Simulation summary

According to ωB97M-V//ωB97X-D3(BJ), dissociative electron ionisation of an isolated IrO2H molecule into Ir(O)H⁺, atomic oxygen and 2 outgoing electrons (remark: not checked against measurements; unsure, as CCSD(T) disagrees) has a thermochemical reaction threshold ΔE(0 K) of 15.01 eV. According to PBE0-D3(BJ)//ωB97X-D3(BJ), the gas-phase ion-pair formation e⁻ + iPrCpH → C5H5⁻ (SMILES [C]1=CC=CC1) + iPr⁺ + e⁻ (parent molecule: 1-isopropylcyclopentadiene) (remark: not checked against measurements) has a thermochemical reaction threshold ΔE(0 K) of 10.60 eV. At the PBE0-D3(BJ)//ωB97X-D3(BJ) level, the gas-phase dissociative ionization e⁻ + GaMe2(SiCl3) → GaMe(SiCl3) + CH3⁺ + 2 e⁻ (remark: not checked against measurements) shows a thermochemical reaction threshold ΔE(0 K) of 13.06 eV. According to r2SCAN-D4//ωB97X-D3(BJ), the gas-phase dissociative ionization e⁻ + SiF3(OiPr) → SiF3 + OiPr⁺ (rearranged) + 2 e⁻ (remark: not checked against measurements) has a thermochemical reaction threshold ΔE(0 K) of 10.83 eV. According to r2SCAN-D4//ωB97X-D3(BJ), the gas-phase dissociative electron attachment e⁻ + Mo(NtBu)F → Mo(NtBu) + F⁻ (remark: not checked against measurements; a ground state's spin is unsure) has a thermochemical reaction threshold ΔE(0 K) of 3.38 eV. At the ωB97M-V//ωB97X-D3(BJ) level, the gas-phase dissociative ionization e⁻ + AlH(NMe3) → AlH⁺ + NMe3 + 2 e⁻ (remark: not checked against measurements) shows a thermochemical reaction threshold ΔE(0 K) of 8.87 eV. At the ωB97M-V//ωB97X-D3(BJ) level, the gas-phase dissociative electron attachment e⁻ + SiH3(CH2Ph) → SiH2(CH2Ph) + H⁻ (remark: not checked against measurements) shows a thermochemical reaction threshold ΔE(0 K) of 3.18 eV. According to r2SCAN-D4//ωB97X-D3(BJ), the gas-phase dissociative ionization e⁻ + GaMe2(OH) → GaMe(OH) + CH3⁺ + 2 e⁻ (remark: not checked against measurements) has a thermochemical reaction threshold ΔE(0 K) of 13.06 eV. At the PBE0-D3(BJ)//ωB97X-D3(BJ) level, the gas-phase dissociative ionization e⁻ + MgHEt → MgEt + H⁺ + 2 e⁻ (remark: not checked against measurements) shows a thermochemical reaction threshold ΔE(0 K) of 16.36 eV. At the PBE0-D3(BJ)//ωB97X-D3(BJ) level, the process e⁻ + Ga(NH3) → Ga⁻ + NH3 (DEA, gas phase) (remark: not checked against measurements; an atom's spin-orbit lowering may be too small) shows a thermochemical reaction threshold ΔE(0 K) of 0.07 eV. At the r2SCAN-D4//ωB97X-D3(BJ) level, the gas-phase ion-pair formation e⁻ + TeH(SiMe3) → Te(SiMe3)⁺ + H⁻ + e⁻ (remark: not checked against measurements) shows a thermochemical reaction threshold ΔE(0 K) of 9.90 eV. At the r2SCAN-D4//ωB97X-D3(BJ) level, the gas-phase ion-pair formation e⁻ + GeMe3(CF3) → GeMe2(CF3)⁺ + CH3⁻ + e⁻ (remark: not checked against measurements) shows a thermochemical reaction threshold ΔE(0 K) of 10.63 eV. At the PBE0-D3(BJ)//ωB97X-D3(BJ) level, the gas-phase dissociative ionization e⁻ + PbMe2 → PbMe⁺ + CH3 + 2 e⁻ (remark: not checked against measurements) shows a thermochemical reaction threshold ΔE(0 K) of 8.60 eV. At the ωB97M-V//ωB97X-D3(BJ) level, the gas-phase dissociative electron attachment e⁻ + In(C5Me5)Me → InMe + C5Me5⁻ (remark: not checked against measurements) shows a thermochemical reaction threshold ΔE(0 K) of -0.33 eV. At the PBE0-D3(BJ)//ωB97X-D3(BJ) level, the gas-phase ion-pair formation e⁻ + BO(OH) → BO⁻ + OH⁺ + e⁻ (remark: not checked against measurements) shows a thermochemical reaction threshold ΔE(0 K) of 16.60 eV. At the r2SCAN-D4//ωB97X-D3(BJ) level, the gas-phase dissociative electron attachment e⁻ + Zn(GeH3)Cl → Zn(GeH3)⁻ + Cl (remark: not checked against measurements) shows a thermochemical reaction threshold ΔE(0 K) of 3.10 eV. According to B2GP-PLYP-D3(BJ)//ωB97X-D3(BJ), the electron-induced loss of a singly charged hydrogen cation from gas-phase CHF2Br leaving neutral CF2Br and 2 free electrons (remark: this method's mean absolute error is over its lab check's limit) has a thermochemical reaction threshold ΔE(0 K) of 17.75 eV. According to r2SCAN-D4//ωB97X-D3(BJ), the gas-phase dissociative electron attachment e⁻ + ZnH(OH) → Zn(OH) + H⁻ (remark: not checked against measurements) has a thermochemical reaction threshold ΔE(0 K) of 2.72 eV. According to ωB97M-V//ωB97X-D3(BJ), the gas-phase ion-pair formation e⁻ + Rh(MeCp)(C2H4)2 → Rh(MeCp)(C2H4)⁻ + C2H4⁺ + e⁻ (remark: not checked against measurements) has a thermochemical reaction threshold ΔE(0 K) of 10.83 eV. At the CCSD(T)//ωB97X-D3(BJ) level, the gas-phase ion-pair formation e⁻ + GaMe(OH) → Ga(OH)⁺ + CH3⁻ + e⁻ (remark: not checked against measurements) shows a thermochemical reaction threshold ΔE(0 K) of 10.47 eV. According to ωB97M-V//ωB97X-D3(BJ), the gas-phase dissociative electron attachment e⁻ + n-C6H14 → CH3CH2CHCH2CH2CH3 + H⁻ (parent molecule: hexane) (remark: not checked against measurements) has a thermochemical reaction threshold ΔE(0 K) of 3.41 eV. At the B2GP-PLYP-D3(BJ)//ωB97X-D3(BJ) level, the formation of the CO⁺/Mo(C6H6)⁻ ion pair in electron collisions with free Mo(C6H6)(CO) molecules (remark: not checked against measurements) shows a thermochemical reaction threshold ΔE(0 K) of 15.61 eV. At the B2GP-PLYP-D3(BJ)//ωB97X-D3(BJ) level, dissociative attachment of a free electron to an isolated SO molecule producing S and O⁻ (remark: not checked against measurements) shows a thermochemical reaction threshold ΔE(0 K) of 3.91 eV. At the r2SCAN-D4//ωB97X-D3(BJ) level, e + YCl3(OH2) → H2O + YCl3+ + 2e (dissociative ionization, gas phase) (remark: not checked against measurements) shows a thermochemical reaction threshold ΔE(0 K) of 11.49 eV.